- Q³ α-cristobalite SiO₂(101) surface (4.9 SiOH nm⁻²), band of the bend of CH bonded to two C and Ir (mixed with the rock of CH2 bonded to two C; the 8th highest in wavenumber of 8 such; one mode per cell) at the reacting site after the step O-H* + Ir(EtCp)(cod) → O-Ir(cod)* + EtCpH (cod = 1,5-cyclooctadiene), 1.6 nm² cell: r2SCAN+rVV10 (remark: not checked against measurements; the product may have lower forms) IR intensity per cell with the field normal to the surface 11 km/mol